formula	system	functional	remark	solute-to-nearest-Mo distance for the Fe solute [Å]	solute-to-nearest-Ta distance for the Fe solute [Å]	net Bader charge of the Fe solute [e]	magnetic moment of the Fe solute (Hirshfeld) [Bohr magnetons]	volume of the Voronoi polyhedron around the Fe solute [Å3]
interfacial Fe in Mo(110)/bcc Ta(110) matched in a coincidence cell	energetically most stable site, one solute per 0.63 nm², matched 9:8 in surface cells, 19.5° rotated, Ta at 1.1% and 1.1% strain	DFT (r2SCAN)	an idealized interface, with no sites tried inside the Ta; an atom of the conductor has entered the other material	2.48	2.56	-0.75	1.84	14.7